DFT results

- CoBi2Te4, two-dimensional crystal: GGA-PBEsol mean nearest-neighbour distance 2.847 Å, thickness d from the bottommost to the topmost atom 10.68 Å, a 4.089 Å, average distance from the Co site to its 6 nearest neighbors 2.653 Å
- GaS, two-dimensional crystal, +1.5% uniaxial strain in its plane, at right angles to a shortest lattice vector, other dimensions held: GGA-PBEsol (remark: doubtful) mean nearest-neighbour distance 2.332 Å, d_min(Ga–first shell) 2.332 Å
- Sr2TiTaO6 (P4/mmm): LAK (remark: doubtful: it includes the strain energy of another functional's geometry) E_form -3.39 eV/atom
- NiSi2 (I4/mmm): SevenNet-l3i5 (machine-learned potential) (remark: doubtful: it relaxed to a cell whose proportions differ from the given one's by over 8%) polycrystalline shear modulus in the Voigt-Reuss-Hill approximation 56.06 GPa, isotropic Young's modulus in the Voigt–Reuss–Hill (VRH) scheme 152.0 GPa, energy relative to the fluorite phase 297.2 meV per atom, ν_H 0.356
- TlMnF3 (Pm-3m), +2.25% uniaxial strain along [001]: r2SCANh net magnetization 0.00 μB/atom
- Cs3Sr (Pm-3m), on the lattice of Rb3Sr: GGA-PBEsol DOS within ~0.2 eV of E_F 1.357 states/eV per atom, mean carrier speed at the Fermi energy 2.875 10⁵ m/s, polycrystalline shear modulus in the Voigt-Reuss-Hill approximation 2.16 GPa, isotropic Young's modulus in the Voigt–Reuss–Hill (VRH) scheme 5.62 GPa, elastic constant C11 5.71 GPa, elastic constant C12 4.17 GPa
- TiIn3O6 (R3): LDA DOS within ~0.2 eV of E_F 0.334 states/eV per atom, spin polarization P close to the Fermi level 38.64 %, maximum atom-resolved spin moment 0.382 μB
- Sb, two-dimensional crystal: GLLB-SC calculated lowest direct band-gap energy E_dir 2.492 eV
- In4Se3S (P3m1): PET-OMat-S+D3(BJ) (machine-learned potential) lowest optical phonon frequency at Γ (imaginary shown as negative) 19.29 1/cm
- TaVO5 (Pm), at 1.5 GPa: r2SCAN+rVV10 (remark: doubtful) m_e* 1.42 m0
- In2Ga2P3Sb (Amm2), -2.4% uniaxial strain along [100]: LDA strain energy E_s 4.442 meV per atom, uniaxial normal stress (compression negative) -2.456 GPa
- AlB3N4 (Pmm2), at 0.5 GPa: PBE0@PBE calculated lowest direct band-gap energy E_dir 5.411 eV